DFT results

- InGaZnO4 in the amorphous state, O atom (of a hydroxyl; neighbours Ga at 1.95 Å (which has 4 O), Ga at 1.95 Å (5 O); H at 0.976 Å; 0.98 Å from the defect) at interstitial H (charge -1; as a hydroxyl; nearest metals Ga at 2.4 Å, Ga at 2.5 Å, Zn at 2.8 Å, Ga at 2.9 Å and Ga at 3.1 Å): LAK on r²SCAN geometries (remark: such values missed their lab check; a learned potential made the glass; metals trap two of the electrons, and in HSE06 such forms are almost never as stable as charge +1) C_Q (e²qQ/h) of ¹⁷O 6.52 MHz, electric-field-gradient (EFG) asymmetry η 0.78